CoMg8 in P-62m by r²SCAN => ΔE_f 0.1 eV per atom
TaMo₃ReS₁₀ (tantalum molybdenum rhenium sulfide) in Cm, two-dimensional structure, 1 ML by rVV10 => ΔE_f -0.9 eV per atom
PdF4 in Cmce by r²SCAN+D3(BJ) => ΔE_f -1.3 eV per atom
NaRuO₃ (sodium ruthenium oxide) in C2/m by r²SCAN => ΔE_f -1.3 eV per atom
CsBiN (cesium bismuth nitride) in C2/m by vdW-DF3-opt2 (remark: doubtful: it includes the strain energy of another functional's geometry) => ΔE_f -0.3 eV per atom
Pt-Pd-Cu compound Pt₅PdCu₆ in P2/m by DFT-LDA (remark: doubtful: it includes the strain energy of another functional's geometry) => ΔE_f -0.1 eV per atom
NiAlNO in P4/nmm by DFT-LDA (remark: doubtful: it includes the strain energy of another functional's geometry) => ΔE_f -1.5 eV per atom
Ba-Mg-In compound Ba₂Mg₆In in C2/m by HSE (remark: doubtful: it includes the strain energy of another functional's geometry) => ΔE_f -0.1 eV per atom
Ca-La-Zn-In compound CaLaZnIn in F4̄3m by vdW-DF3-opt1 (remark: doubtful: it includes the strain energy of another functional's geometry) => ΔE_f -0.4 eV per atom
CsMgKTe2 in C2/m by r²SCAN => ΔE_f -1.2 eV per atom
Ti₃InN (titanium indium nitride) in C2/m by r²SCAN+SOC (remark: doubtful: it includes the strain energy of another functional's geometry) => ΔE_f -1.0 eV per atom
Pb₈Bi₄IBr₃ in R3̄m by r²SCAN => ΔE_f -0.4 eV per atom
HfAuN (hafnium gold nitride) in R3̄m by GGA-PBEsol => ΔE_f -1.1 eV per atom
LaAuZn₂Si (lanthanum gold zinc silicide) in Imm2 by DFT-LDA (remark: doubtful: it includes the strain energy of another functional's geometry) => ΔE_f -0.6 eV per atom
Sc5SnBi4 in I4/m by PET-MAD-S 1.6 (machine-learned potential) => ΔE_f -0.8 eV per atom
Mg-Nb-Pd compound Mg₂NbPd₃ in P4/mmm by r²SCAN+D3(BJ)-ATM => ΔE_f -0.6 eV per atom
Fe-Ru-Sn compound Fe₂RuSn₃ in Imma by r²SCAN (remark: doubtful: it includes the strain energy of another functional's geometry) => ΔE_f 0.0 eV per atom
Bi₂SbTe in R3̄m by HSE (remark: doubtful: it includes the strain energy of another functional's geometry) => ΔE_f 0.0 eV per atom
ScHf4Rh5 in P4/mmm by PET-MAD-S 1.6 (machine-learned potential) => ΔE_f -0.9 eV per atom
BaSrZr₂O₆ (barium strontium zirconium oxide) in I4̄2m by MACE-MPA-0 (machine-learned potential) => ΔE_f -3.4 eV per atom
Sr-Ni-Cu compound SrNiCu₂ in R3m by HSE (remark: doubtful: it includes the strain energy of another functional's geometry) => ΔE_f 0.0 eV per atom
Lu₄Sc₂IrO₁₂ (lutetium scandium iridium oxide) in P1 by HSE => ΔE_f -3.0 eV per atom
Zn₂Hg₃SeTe₄ in C2 by PET-OMat-S+D3(BJ) (machine-learned potential) => ΔE_f -0.2 eV per atom
PtZn7 in Fm-3m by rev-vdW-DF2 (remark: doubtful: it includes the strain energy of another functional's geometry) => ΔE_f -0.1 eV per atom